Pd6Cu6InSn2 (C2/m) was studied in r2SCAN, where its mean Sn–neighbor distance (12 nearest neighbors) equals 2.766 Å and its mean In–neighbor distance (12 nearest neighbors) equals 2.772 Å.
Within SOGGA, the (11-20) surface of Ni2Sn (P63/mmc) (8.5 Å film) is found to have a density of states within about 0.2 eV of the Fermi energy of 0.759 states/eV per atom.
The (11-20) surface of Hf4AuC2P (P-6m2) (6.6 Å film) was studied in PET-OMAD-S (machine-learned potential), where its γ_surf equals 2.32 J/m^2.
Within HISS, a (100)-oriented surface of In2GaAlTe4 (I-42m, tetragonal) (4.1 Å film) is found to have an ionization potential of 5.73 eV.
Mg_Sc (site 2 of 2) in Y3Sc2In3N8 (Cm, monoclinic) (1 in 4) was studied in HSE06 (remark: doubtful: it includes the strain energy of another functional's geometry), where its substitution energy equals 4.43 eV.
Al_Sn (4-fold site) in SnS (Amm2, orthorhombic) (16.7% Al) was studied in LDA (remark: doubtful: the cells may differ in a second way, such as a distortion that only some of them made, so their differences needn't come from the stated change), where its density of states within about 0.4 eV of the Fermi energy equals 0.213 states/eV per atom.
Within PBEsol, U2CoPtSn (Pmc21) is found to have a mass density of 14.72 g/cm3, an average distance from each atom to its closest neighbor of 2.683 Å, a lattice parameter a of 3.341 Å, a cell length b of 7.456 Å, a lattice constant c of 7.684 Å and a mean Co–neighbor distance (9 nearest neighbors) of 2.790 Å.
Within HSE06, Sn_Ge in Sr2Pt3Al4Ge (P-4m2, tetragonal) (1 in 4) is found to have a substitution energy of 0.19 eV.
A (001)-oriented surface of SrSnF6 (Fm-3m, cubic) (17.5 Å film) was studied in HSE06, where its γ_surf equals 0.28 J/m^2.
P substituting for Se in MnFe3Se4 (P-42m) (1 in 16) was studied in HSE06 (remark: doubtful: it includes the strain energy of another functional's geometry), where its substitution energy equals 2.84 eV.
Vac_Mn^× (9-fold site) in Ca2Mn2O2SSe (P1, triclinic) (32-atom cell) was studied in r2SCAN, where its total spin magnetic moment of the cell equals 3 Bohr magnetons and its largest local magnetic moment (spin contribution) equals 3.976 Bohr magnetons.
A (100)-oriented surface of In4GaNAs4 (I-4, tetragonal) (18.2 Å film) was studied in LDA, where its electron affinity (EA) equals 4.53 eV.
Within WC, a (110)-oriented surface of KTlCl2 (Fm-3m, cubic) (10.6 Å film) (remark: doubtful: it includes the strain energy of another functional's geometry) is found to have a γ_surf of 0.23 J/m^2.
Vac_Zn^× (4-fold site) in RbZn4P3 (R-3m, rhombohedral) (32-atom cell) was studied in HSE06, where its theoretical largest eigenvalue gap in the neighborhood of the Fermi level equals 1.069 eV and its theoretical HOMO-LUMO gap equals 0.000 eV.
Pb substituting for Mg in Mg2Si (Fm-3m) (1 in 16) was studied in HSE06, where its theoretical HOMO-LUMO gap equals 0.000 eV.
Within PET-MAD-S 1.6 (machine-learned potential), a (110)-oriented surface of Ba2IrPdIn4 (Amm2, orthorhombic) (9.8 Å film) is found to have a γ_surf of 0.95 J/m^2.